{"compound": "the reaction CO2* → CO* + O* on Al/Co-terminated CoAl(110)", "method": "RPBE//rev-vdW-DF2", "activation barrier from the adsorbed reactant [eV]": 0.14, "energy of the transition state relative to the gas-phase reactant [eV]": 0.16}
{"compound": "sulfur solute at the Σ3[1-10](112) symmetrical tilt grain boundary in body-centered cubic molybdenum", "system": "substitutional at the most open Mo site, one solute per 0.73 nm²", "method": "r2SCAN", "remark": "this method missed its lab check", "segregation energy from a substitutional site in bulk Mo (negative if bound) [eV]": -0.26}
{"compound": "gas-phase dissociative ionization e⁻ + MoCpCl(CO)3 → MoCl(CO)3⁺ + Cp + 2 e⁻", "method": "ωB97M-V//ωB97X-D3(BJ)", "remark": "not checked against measurements", "thermochemical threshold energy at 0 K [eV]": 11.59}
{"compound": "amorphous In-Ga-Zn oxide (In:Ga:Zn = 5:1:3)", "system": "O atom (neighbours Zn at 2.05 Å (which has 5 O), Zn at 2.21 Å (4 O), In at 2.23 Å (6 O), In at 2.37 Å (6 O); 2.5 Å from the defect) at interstitial H (charge 0; as H on metal; nearest metals Zn at 1.7 Å, In at 2.2 Å, Zn at 2.6 Å, Ga at 3.0 Å and Ga at 3.2 Å)", "method": "LAK on r2SCAN geometries", "remark": "a learned potential made the glass; the structure isn't a minimum in HSE06; this form is never the stable one in HSE06", "isotropic ¹⁷O hyperfine coupling [MHz]": -41.5, "principal ¹⁷O hyperfine value (smallest in size) [MHz]": -17.6, "principal ¹⁷O hyperfine value (middle in size) [MHz]": -18.3, "principal ¹⁷O hyperfine value (largest in size) [MHz]": -88.6}
{"compound": "gaseous IrClBr2", "system": "name: dibromochloroiridium", "method": "ωB97X-D3(BJ)", "lowest Hirshfeld spin population on one Br atom": 0.13, "highest Hirshfeld spin population on one Br atom": 0.27}
{"compound": "NH adsorbed on α-cristobalite SiO2(101) with 2.4 OSiMe3 and 2.4 OH per nm²", "system": "coverage 0.61 per nm², intact", "method": "r2SCAN+rVV10", "remark": "one of several forms of this termination; at best metastable, as a reacted form is lower in r2SCAN+rVV10", "shortest hydrogen bond (O-H···N, from the surface's H to the acceptor) [Å]": 1.80, "largest change in N-H bond length on adsorption [Å]": -0.005}
{"compound": "IrSi", "space_group": "Pnma", "system": "0.2 at.% excess Ir", "method": "r2SCAN + dilute-defect thermodynamics", "remark": "this method missed its lab check on diffusion in compounds; the perfect crystal would probably distort at 0 K; the crystal distorts easily, so it may depend on the cell; may not be converged with the cell's size", "effective activation energy at 300 °C of diffusion by the Si vacancy, formation plus migration (along b) [eV]": 2.17, "effective activation energy at 300 °C of diffusion by the Ir antisite-vacancy pair, formation plus migration (along b) [eV]": 1.21, "effective activation energy at 300 °C of diffusion by the Ir interstitial, formation plus migration (along b) [eV]": 2.84, "effective activation energy at 300 °C of diffusion by the Si interstitial, formation plus migration (along b) [eV]": 4.61}
{"compound": "gas-phase silylation Ir(acac)(cod) + SiH4 → Ir(SiH3)(cod) + Hacac", "system": "Hacac: acetylacetone (enol), acac: acetylacetonate, cod: 1,5-cyclooctadiene", "method": "PW6B95-D3(BJ)//ωB97X-D3(BJ)", "remark": "not checked against measurements", "transition-state enthalpy at 298 K (relative to the separated reactants, singlet path, step 2 of 2) [kJ/mol]": 74.7}
{"compound": "RuAl", "space_group": "Pm-3m, cubic", "system": "W_Al", "method": "LAK + defect scattering theory", "remark": "not checked against measurements", "residual resistivity in the dilute limit [μΩ cm per at.%]": 4.41}
{"compound": "gas-phase dissociative ionization e⁻ + Nb(OEt)4 → Nb(OEt)3⁺ + OEt + 2 e⁻", "method": "B2GP-PLYP-D3(BJ)//ωB97X-D3(BJ)", "remark": "not checked against measurements; a structure keeps a stray imaginary mode", "thermochemical threshold energy at 0 K [eV]": 9.30}
{"compound": "a single Ru adatom on Ti(0001)", "system": "unreacted with the surface", "method": "r2SCAN+rVV10", "remark": "this method missed its lab check; the slab's magnetism may be an artefact", "binding energy against the free atom (positive if bound) [eV]": 6.46}
{"compound": "ring-C6 adsorbed on Al/Ir-terminated IrAl(110)", "system": "ring-C6: a ring of bare carbon atoms", "method": "r2SCAN+rVV10//rev-vdW-DF2", "remark": "the same calculation in rev-vdW-DF2 missed its lab check", "formation energy (against CH4(g) and H2(g)) [eV]": 13.56}
{"compound": "beta-Si3N4", "space_group": "P63/m, hexagonal", "system": "Ta_Si, charge 0, spin 1/2, about Cs symmetry, nucleus: Ta with 5 N at 1.94 to 2.73 Å, part of the defect and with the most spin", "method": "DD-PBE0 on HSE06 geometries", "remark": "transition-metal guests' couplings missed their lab check; the orbital term is left out, and may be large; the isotropic part lacks core polarization", "axial ¹⁸¹Ta hyperfine coupling b (A∥ = a + 2b) [MHz]": 62.3}
{"compound": "Al2SiO5 on GaN(0001)", "system": "Al atom (bonded to 4 O at 1.79 to 1.99 Å and 1 N at 1.99 Å; 1.0 Å into the amorphous Al2SiO5 from the interface at the N face (000-1) of GaN) in a stack", "method": "r2SCAN ΔSCF on HSE06 geometries", "remark": "atoms' shifts narrowly missed their lab check; one small model of the interface; the frozen core made Al's shifts 12% off in test molecules", "core-level Al 2p binding-energy shift (relative to the mean line inside the amorphous Al2SiO5) [eV]": -0.85}
{"compound": "Pb", "space_group": "Fm-3m, cubic", "system": "1/2[1-10](110) slip", "method": "r2SCAN", "slip vector length [Å]": 3.532}
{"compound": "splitting of the silicon–fluorine bond of Si(SiH3)3–F (a cluster mimicking silicon etched with a halogen) by OH⁻ in water", "system": "associative pathway, 3 additional explicit waters, etchant concentration 1 mol/L", "method": "r2SCAN-D4/SMD//B3LYP-D4", "remark": "this method missed its lab check", "Gibbs energy of the reactant complex relative to the separated reactants (25 °C) [kJ/mol]": 21.9, "Gibbs energy of the intermediate relative to the separated reactants (adduct, 25 °C) [kJ/mol]": -9.3, "Gibbs energy of the second transition state relative to the separated reactants (Si-F breaks, 25 °C) [kJ/mol]": -2.7, "Gibbs energy of the product complex relative to the separated reactants (25 °C) [kJ/mol]": -36.5}